{"compound": "PrPt", "space_group": "Cmcm, #63", "method": "r2SCAN meta-GGA", "electric field gradient V_zz at Pt [×10²¹ V/m²]": 14.6, "asymmetry parameter η of the Pt EFG tensor": 0.81}
{"compound": "Ti3AuAl2", "space_group": "P4/mmm", "method": "r2SCAN meta-GGA", "electric field gradient V_zz at Au [×10²¹ V/m²]": -20.6, "asymmetry parameter η of the Au EFG tensor": 0.00, "magnitude of e²qQ/h at the Au site [MHz]": 273, "highest zero-field quadrupole resonance frequency of the Au nuclei [MHz]": 137}